DFT results

formula & case & method & Mn-N bond length of the newly formed bond in the product [Å] \\
\hline
hydroxylated α-cristobalite SiO$_{2}$(101) with 4.9 single silanols per nm² & reaction O-Mn(iPr-amd)* + N2H4 → O-Mn(NHNH2)* + HiPr-amd (co-reactant's ligand exchange; following O-H* + Mn(iPr-amd)2 → O-Mn(iPr-amd)* + HiPr-amd; the grafted Mn is bonded to one O and one OH of the surface; iPr-amd = N,N'-diisopropylacetamidinato), in-plane supercell area 1.63 nm² & r2SCAN+rVV10 & 1.95 \\